Computed values

Mo(110), with half a layer of O in threefold hollows (2×1), one impact of a neutral 35 eV Ar atom, incident along the normal, aimed at a point 0.1 Å from the highest atom, which is O, on a line that passes 0.10 Å from O 1.1 Å above the top and 1.65 Å from Mo at the top, slab at 0 K, at the moment of the greatest force on the projectile by r2SCAN molecular dynamics (remark: one trajectory, not a mean) → F_projectile 29.5 eV/Å, distance from the impinging particle to its closest oxygen neighbor 1.42 angstrom, signed depth of the projectile from the uppermost host atom (positive downward) -1.90 angstrom, projectile kinetic energy E_k 9.00 eV
p(2×2)-reconstructed Si(100) (initially bare, buckled dimers) after an uptake of 13.5 F atoms nm⁻², one impact of a neutral 15 eV Ar atom, 0° incidence, aimed 0.1 Å from the midpoint of the widest opening between the uppermost atoms, line of flight 1.44 Å from a F atom lying 0.5 Å beneath the top and 0.89 Å from a Si atom lying 3.5 Å beneath the top, T_slab = 0 K, at the force maximum on the projectile by r2SCAN molecular dynamics (remark: one trajectory, not a mean) → F_projectile 9.7 eV/Å, distance from the impinging particle to its closest silicon neighbor 2.07 angstrom, signed depth of the projectile from the uppermost host atom (positive downward) 1.57 angstrom, projectile kinetic energy E_k 2.56 eV